| crystal | space group | system | method | remark | result |
|---|---|---|---|---|---|
| WS2 | - | recoiling S atom, 2H polytype, bonded to 3 W, 150-atom cell at 0 K, at r2SCAN+rVV10's lattice, kicked along [0.8 -1 0.2 -0.14], 60° from pointing at a bonded neighbour, on a line that passes 1.4 Å from the S atom 2.8 Å ahead, one trajectory after a recoil of 14.3 eV | r²SCAN molecular dynamics | - | ΔE_pot at 40.05 fs (relative to the pristine crystal) 8.09 eV; ΔE_pot at 58.88 fs (relative to the pristine crystal) 11.28 eV; ΔE_pot at 90.58 fs (relative to the pristine crystal) 11.15 eV; ΔE_pot at 130.73 fs (relative to the pristine crystal) 9.75 eV; ΔE_pot at 197.23 fs (relative to the pristine crystal) 10.71 eV; ΔE_pot at 296.9 fs (relative to the pristine crystal) 9.83 eV |
| BN | #216 | struck N lattice atom, 4-fold coordinated by B, 184 atoms in the cell, 0 K, knock-on direction ≈3° from [-1-1-1] and 3° from an outward bond vector, B atom 1.6 Å ahead and 0.1 Å off that line, one run with recoil energy 97.2 eV | RPBE on r²SCAN geometries | not checked against measurements | maximum potential energy along the trajectory relative to the perfect crystal 65.45 eV |
| InGaZnO4 | - | recoiling O atom, layered, Ga/Zn-ordered structure, axes b < a < c, bonded to 1 Ga and 3 In, 182-atom cell at 0 K, kicked along [-0.93 1 -0.13], 51° from pointing at a bonded neighbour, on a line that passes 0.7 Å from the O atom 3.3 Å ahead, one trajectory after a recoil of 20.6 eV | RPBE on r²SCAN geometries | not checked against measurements; may be off, as a trajectory didn't conserve energy well | maximum potential energy along the trajectory relative to the perfect crystal 15.35 eV |
| Sb2Te3 | - | recoiling Sb atom, tetradymite structure, bonded to 6 Te, 140-atom cell at 0 K, at r2SCAN+rVV10's lattice, kicked about 3° off the line of one of its bonds, away from that neighbour, 3° from pointing at a bonded neighbour, 127° from the c axis, on a line that passes 0.2 Å from the Te atom 3.2 Å ahead, one trajectory after a recoil of 22.6 eV | HSE06 on r²SCAN geometries | not checked against measurements | maximum potential energy along the trajectory relative to the perfect crystal 12.03 eV |
| Si2N2O | - | struck N lattice atom, sinoite structure, c < b < a, PKA bonded to 3 Si, 200-atom supercell, 0 K, recoil along [0.71 -0.33 1], 32° from the direction to a bonded neighbor, impact parameter 0.9 Å with the Si atom 1.4 Å ahead, single trajectory, PKA energy 29.7 eV | RPBE on r²SCAN geometries | not checked against measurements | maximum potential energy along the trajectory relative to the perfect crystal 20.48 eV |
| HfO2 | - | struck Hf lattice atom, monoclinic baddeleyite, a < b < c, β = 99°, 7-fold coordinated by O, 192-atom cell at 0 K, recoil about 3° off [-100] and 46° from the nearest bond direction, path passing 0.9 Å from the O atom 3.4 Å ahead, single trajectory at 46.9 eV recoil energy | r2SCAN meta-GGA | not checked against measurements | maximum potential energy along the trajectory relative to the perfect crystal 30.92 eV |
| GaSb | #216 | struck Ga lattice atom, 144-atom simulation box at 0 K, individual trajectory at recoil energy 6.91 eV, 4 bonded Sb neighbours, impulse along [0.34 0.92 -1] at 49° to the direction towards one of them, Ga atom 4.2 Å forward along the recoil axis and 1.1 Å off it | r²SCAN molecular dynamics | - | ΔE_pot at 655.11 fs (relative to the pristine crystal) 5.39 eV |
| AlSb | F-43m | recoiling Sb atom, bonded to 4 Al, 144-atom cell at 0 K, kicked about 3° off [111], 68° from pointing at a bonded neighbour, on a line that passes 2.3 Å from the Al atom 4.6 Å ahead, one trajectory after a recoil of 13.1 eV | RPBE on r²SCAN geometries | not checked against measurements | maximum potential energy along the trajectory relative to the perfect crystal 9.86 eV |